DFT results

compound	symmetry	theory	result
RbTl$_2$V$_3$F$_{12}$	R-3m	r2SCAN+U	onset of opposite-spin states below the top of the valence band 2.34 eV; opposite-spin conduction band edge above the CBM 1.32 eV
Y$_2$WO$_6$	P4$_2$/mnm	r²SCAN	incompressibility 176 GPa
Ti$_2$AuZn$_2$	P4/mbm	r²SCAN	elastic constant C$_{11}$ 228 GPa; elastic constant C$_{12}$ 66.9 GPa; elastic constant C$_{13}$ 104 GPa; elastic constant C$_{33}$ 139 GPa; elastic constant C$_{44}$ 104 GPa; elastic constant C$_{66}$ 81.5 GPa
Mg8PtZn2	C2/m	r²SCAN	spectral extent of optical hyperbolicity 0.00 eV; average interband ε₂ between 800 and 2500 nm 46
Ba$_8$GeN$_2$	C2/m	r2SCAN+rVV10	μ_0M_s 0.007 T; spin polarization at the Fermi level -50 %
NaMnBO$_3$	C2/c	r2SCAN+U shifted to the HSE06 gap	principal refractive index at 589 nm (axis inclined 48° to c) 1.70; refractive index for 589 nm light polarised parallel to the b-axis 1.73; refractive index at 589 nm in a direction 37° from the a axis 1.75
ScZr$_{12}$Zn$_3$	P4/mmm	r²SCAN	heat of formation -0.07 eV atom⁻¹
K2InBiO	P21/m	r2SCAN+rVV10	electron density-of-states effective mass 0.22 mₑ; N$_C$ (300 K) 2.6e+18 cm^-3; gap to the next-higher conduction band 0.35 eV; effective hole mass 0.27 mₑ; m$_h$* (DOS) 1.9 mₑ; N$_v$ at 300 K 6.4e+19 cm^-3